Calculated properties

gallium phosphide, interstitial Zn, defect charge +2, concentration 1e20 cm⁻³, carrier-phonon scattering not included; r²SCAN + T-matrix and Boltzmann transport (remark: this method missed its lab check on dopants that give free carriers; the defect's scattering is probably a little low); phononic thermal conductivity kph at 200 K 55.8 W/m-K; phononic thermal conductivity kph at 400 K 30.4 W/m-K; phononic thermal conductivity kph at 600 K 21.8 W/m-K
4H-silicon carbide, substitutional Rh on the C site, 4H, C(k) site, q = +1, defect concentration 1×10²⁰ cm⁻³, free-carrier scattering neglected, directionally averaged; r²SCAN + T-matrix and Boltzmann transport (remark: this method missed its lab check on dopants that give free carriers; the defect's scattering is probably a little low); phononic thermal conductivity kph at 200 K 185 W/m-K; phononic thermal conductivity kph at 400 K 104 W/m-K; phononic thermal conductivity kph at 600 K 76.8 W/m-K
zinc-blende AlAs (F-43m), C on Al's site, charge -1, no free-carrier scattering, 1e20 defects/cm³; PBEsol (partly with r²SCAN force constants) + T-matrix and Boltzmann transport (remark: the same calculation in r2SCAN missed its lab check on dopants that give free carriers; the defect's scattering is probably a little low; from a small supercell, whose images affect the defect strongly); phononic thermal conductivity kph at 200 K 52.8 W/m-K; phononic thermal conductivity kph at 400 K 30.0 W/m-K; phononic thermal conductivity kph at 600 K 20.5 W/m-K
cubic carbon (Fd-3m, #227), Pt on a lattice site, charge state +1, 1 unpaired electron, free-carrier scattering neglected, defect concentration 1 × 10²⁰ cm⁻³; HSE06 (partly with r²SCAN force constants) + T-matrix and Boltzmann transport (remark: the same calculation in r2SCAN missed its lab check on dopants that give free carriers; leaves out scattering by the defect's spin or reorientation; rough, as its electronic state depends on the k-points; the force constants are rough); phononic thermal conductivity kph at 200 K 358 W/m-K; phononic thermal conductivity kph at 400 K 381 W/m-K; phononic thermal conductivity kph at 600 K 376 W/m-K
magnesium oxide, substitutional C on the Mg site, charge state +2, off-center C, free-carrier scattering neglected, defect concentration 1×10²⁰ cm⁻³; PBEsol (partly with r²SCAN force constants) + T-matrix and Boltzmann transport (remark: the same calculation in r2SCAN missed its lab check on dopants that give free carriers; the defect's scattering is probably a little low); phononic thermal conductivity kph at 200 K 50.1 W/m-K; phononic thermal conductivity kph at 400 K 27.8 W/m-K; phononic thermal conductivity kph at 600 K 19.2 W/m-K
ZnInGaO4 (R3m), B on Zn's site, ordered model, charge +1, no free-carrier scattering, 1e20 defects/cm³, averaged over directions; PBEsol (partly with r²SCAN force constants) + T-matrix and Boltzmann transport (remark: the same calculation in r2SCAN missed its lab check on dopants that give free carriers; the defect's scattering is probably a little low; the real, disordered material conducts heat much less well); phononic thermal conductivity kph at 200 K 29.7 W/m-K; phononic thermal conductivity kph at 400 K 13.7 W/m-K; phononic thermal conductivity kph at 600 K 8.92 W/m-K
monoclinic gallium oxide, substitutional As on the Ga site, 1 × 10²⁰ charge-neutral defects per cm³ on octahedral gallium sites, mean over crystal directions; r²SCAN + T-matrix and Boltzmann transport (remark: this method missed its lab check); phononic thermal conductivity kph at 200 K 26.3 W/m-K; phononic thermal conductivity kph at 400 K 12.3 W/m-K; phononic thermal conductivity kph at 600 K 8.12 W/m-K
cubic boron nitride, substitutional Ge on the B site, defect charge +1, concentration 1e20 cm⁻³, carrier-phonon scattering not included; PBEsol (partly with r²SCAN force constants) + T-matrix and Boltzmann transport (remark: the same calculation in r2SCAN missed its lab check on dopants that give free carriers; the defect's scattering is probably a little low; from a small supercell, whose images affect the defect strongly); phononic thermal conductivity kph at 200 K 524 W/m-K; phononic thermal conductivity kph at 400 K 321 W/m-K; phononic thermal conductivity kph at 600 K 271 W/m-K